HSE06 hybrid DFT run on Si, Al-vacancy complex, net magnetization 2 μB (q = -1), 1 μB (q = -2) (remark: the spin is unsure; it has rearranged away from the named sites; such energies were too low in their lab check) finished: photon energy of vertical emission on electron capture at charge -1, if radiative = 0.13 eV, vertical absorption energy for exciting an electron from the defect at charge -2 to the conduction band = 0.31 eV, classical (Franck-Condon) emission energy for radiative hole capture at charge -2 = 0.83 eV, E_opt (vertical), hole photoionization to the valence band from charge -1 = 1.01 eV
PBEsol + Boltzmann transport with a constant mean free path run on BaPd2Sb2 (space group I4/mmm), r2SCAN structure (remark: the same calculation in r2SCAN missed its lab check; without dispersion, so weakly bound layers or chains may lie too far apart) finished: apparent carrier conc. n_Hall at 295 K (from magnitude of avg. R_H) = 14.9 ×10²² cm⁻³, Hall mobility μ_H at 295 K per nanometer of mean free path = 0.259 cm² V⁻¹ s⁻¹
HSE06 ΔSCF on r2SCAN geometries run on sinoite (Si₂N₂O), B replacing Si next to P replacing Si, charge 0, atom: O with 1 P at 1.48 Å, 1.5 Å from the defect (remark: such values missed their lab check) finished: O 1s binding energy shift with respect to the pristine bulk = -1.55 eV
r2SCAN on HSE06 geometries run on InGaZnO₄ (space group P2/m), Sn replacing In next to a Zn-on-Ga antisite defect, Ga and Zn ordered in rows, charge +1, spin 1/2, on the In site with 6 O at a mean 2.19 Å, about Cs symmetry, nucleus: O with 1 Ga at 1.94 Å and 2 Zn at 2.06 to 2.07 Å, with the most spin (remark: in a test radical the isotropic part was over 25% off the all-electron value) finished: isotropic hyperfine interaction with the oxygen-17 nucleus = -77.2 MHz, anisotropic ¹⁷O hyperfine coupling constant b (A∥ = a + 2b) = -90.9 MHz
r2SCAN-D4/SMD//B3LYP-D4 run on aqueous cleavage of the Si-N bond of Si(NH2)2F-NHSiH3 (a cluster model of silicon nitride) by acetic acid, 3 added explicit waters, c(etchant) = 1 mol/L, along the associative path (remark: this method missed its lab check; in ωB97M-V/SMD it lies below a neighboring minimum, so is no barrier from that side) finished: free energy of the hydrogen-transfer transition state TS2 with respect to the isolated reactants at 25 °C = -15.1 kJ/mol, relative Gibbs energy of TS5 (H transfer, 25 °C, separated reactants = 0) = -24.0 kJ/mol
HISS run on α-quartz SiO₂, Fe interstitial defect, spin magnetic moments of 3 and 4 μB in charge states +1 and 0, respectively, metastable in charge state +1 (remark: the carrier changes its orbital on the way; one vibration describes it poorly; from an extrapolated curve; such barriers missed their lab check, and real ones can be far lower) finished: electron capture barrier E_b (classical, CCD, initial charge state q = +1) = 0.30 eV, E_b (Marcus), electron capture, q = +1 = 0.17 eV, Marcus activation energy for hole capture by the defect in charge state 0 = 1.10 eV
optB88-vdW//rev-vdW-DF2 run on CHCO* → CHC* + O* on Ru(0001) with 11.8 × 10¹⁴ O atoms/cm² present beforehand, supercell area of 1.02 nm² (remark: the same calculation in rev-vdW-DF2 missed its lab check on clean surfaces' barriers) finished: reverse activation energy relative to the separately adsorbed products = 1.74 eV, coverage-induced shift of the transition-state energy from its clean-surface value, both relative to the gas phase = 2.62 eV
r2SCAN meta-GGA run on cuprite Cu₂O, N replacing O, T_d configuration in charge state -1 finished: average distance between the defect N atom and 4 neighboring Cu atoms = 1.806 angstrom, total magnetic moment (spin contribution) = 0 μB